DFT results

compound & symmetry & system & method & result \\
\hline
HfTaSi & Ima2 & - & r2SCAN & lattice constant a 5.132 Å; lattice constant b 6.335 Å; lattice constant c 6.322 Å; density 12.52 g/cm³; mean distance to the nearest neighbour 2.652 Å; mean distance from Si to its 10 nearest neighbours 2.675 Å \\
FeTiK2O6 & #99 & - & r2SCAN & lattice constant a 3.607 Å; lattice constant c 10.60 Å \\
CaSb3 & C2/m & - & r2SCAN & lattice constant a 9.781 Å; lattice constant b 8.471 Å; lattice constant c 6.377 Å \\
Ga4SrO7 & #15 & Ti_Ga center (site 1 of 2), 1 in 8 & r2SCAN & lattice constant a 13.63 Å; lattice constant b 9.348 Å; lattice constant c 5.689 Å; mean distance from the doped site to its 4 nearest neighbours 1.958 Å; change in volume per atom 1.020 % \\
GaAg2BO4 & #82 & - & HSE06 & lattice constant a 4.894 Å; lattice constant c 7.547 Å; density 6.617 g/cm³; mean distance to the nearest neighbour 1.759 Å; shortest distance between two atoms 1.485 Å \\
GaNi4Sr2Ge & #11 & - & r2SCAN & lattice constant a 5.684 Å; lattice constant b 6.595 Å; lattice constant c 8.174 Å; density 5.987 g/cm³; mean distance to the nearest neighbour 2.529 Å; β of the conventional cell 90.03 ° \\
NbZrCN & #99 & - & r2SCAN & lattice constant a 3.215 Å; lattice constant c 18.20 Å \\
Cu2NiCo & #187 & Au_Ni center, 1 in 9 & PBEsol & lattice constant a 2.477 Å; lattice constant c 8.315 Å; mean distance from the doped site to its 12 nearest neighbours 2.556 Å; change in volume per atom 1.893 % \\
Ta & Im-3m & Re substituting for Ta, 1 in 32 & r2SCAN & lattice constant a 3.298 Å; mean distance from the doped site to its 8 nearest neighbours 2.789 Å; change in volume per atom -0.714 % \\
stishovite (silicon(IV) oxide) & #136 & Be_Si center, 1 in 16 & r2SCAN & lattice constant a 4.188 Å; lattice constant c 2.666 Å; mean distance from the doped site to its 6 nearest neighbours 1.817 Å; change in volume per atom 0.009 % \\
VSiC2 & #156 & - & r2SCAN & lattice constant a 3.112 Å; lattice constant c 15.60 Å \\
MnAl12 & Im-3 & Pd substituting for Al, 1 in 24 & r2SCAN & lattice constant a 7.401 Å; mean distance from the doped site to its 11 nearest neighbours 2.740 Å; change in volume per atom -0.741 % \\
Sn2Pd9Hf & #123 & - & r2SCAN & lattice constant a 3.995 Å; lattice constant c 11.99 Å \\
Ti9Ge2Te16 & #160 & far pair & r²SCAN+rVV10 & lattice constant a 11.26 Å; lattice constant c 19.43 Å; shortest distance between the two Ge atoms 6.482 Å \\
TlNa2SbI6 & #146 & - & r2SCAN & lattice constant a 8.054 Å; lattice constant c 22.25 Å \\
Ta2HfN & #129 & - & r2SCAN & lattice constant a 3.291 Å; lattice constant c 11.16 Å; density 15.24 g/cm³; mean distance to the nearest neighbour 2.310 Å; shortest distance between two atoms 2.130 Å \\